1. 3C-carborundum (F$\bar{4}$3m, cubic), $\mathrm{Be_{Si}}$ defect, defect charge -2, conc. 1E20 cm-3, temp. 300 K, relaxation-time approx., w/o free-carrier scattering: HSE06 (partly with r2SCAN force constants) + T-matrix and Boltzmann transport (remark: the same calculation in r2SCAN missed its lab check on dopants that give free carriers; the defect's scattering is probably a little low; the change in the bonds probably reaches beyond the atoms calculated) 50% accumulation frequency of the lattice thermal conductivity 4.5 THz, Λ$_{ph}$ at 50% cumulative κ$_{ph}$ 840 nm